{"formula": "Tl2MnSb2Se6", "sg": "C2/m", "xc": "r²SCAN+rVV10", "site moments (Mn) [μB]": 3.87}
{"formula": "V4Cr3Ru", "sg": "Pmmm", "xc": "DFT-r2SCAN", "site moments (Ru) [μB]": 0.38}
{"formula": "elpasolite Cs2LiCeBr6", "xc": "r²SCAN+U", "site moments (Ce) [μB]": 1.00}
{"formula": "Cs2LiNpBr6", "sg": "Fm-3m", "xc": "r²SCAN+rVV10", "site moments (Np) [μB]": 3.73}
{"formula": "Cs3K3MnBr8", "sg": "R-3m", "xc": "r²SCAN+U+rVV10", "site moments (Mn) [μB]": 4.61}
{"formula": "V3SI7", "sg": "Cm", "xc": "r²SCAN+U+rVV10", "site moments (S) [μB]": -0.13}
{"formula": "Ni6Zn2N", "sg": "P4/mmm", "xc": "DFT-r2SCAN", "site moments (N) [μB]": 0.07}
{"formula": "KCrBrCl2", "sg": "P4/mmm", "xc": "r²SCAN+U+rVV10", "site moments (Cr) [μB]": 3.54}
{"formula": "BaCrCuAs2", "sg": "I-4m2", "xc": "DFT-r2SCAN", "site moments (Cr) [μB]": 3.07, "site moments (Cu) [μB]": -0.07, "site moments (As) [μB]": -0.15}
{"formula": "RbFeIrO6", "sg": "C2", "xc": "r²SCAN+U", "site moments (Fe) [μB]": 3.19, "site moments (Ir) [μB]": -0.60}
{"formula": "CaInPuCl6", "sg": "P-31c", "xc": "r²SCAN+rVV10", "site moments (Pu) [μB]": 4.71}
{"formula": "Rb2Zn3BeF12", "sg": "R-3m", "xc": "DFT-r2SCAN", "site moments (Zn) [μB]": 0.21}
{"formula": "NiIrB", "sg": "Fdd2", "xc": "DFT-r2SCAN", "site moments (Ni) [μB]": 0.35, "site moments (Ir) [μB]": 0.03}
{"formula": "Ra2CmOsO6", "sg": "Fm-3m", "xc": "DFT-r2SCAN", "site moments (Cm) [μB]": 6.26, "site moments (Os) [μB]": -1.34, "site moments (O) [μB]": -0.10}
{"formula": "FeCu5Al2", "sg": "P4/mmm", "xc": "DFT-r2SCAN", "site moments (Fe) [μB]": 2.67}
{"formula": "Sc3TiCo2", "sg": "Cmcm", "xc": "DFT-r2SCAN", "site moments (Ti) [μB]": 0.81, "site moments (Co) [μB]": -0.57}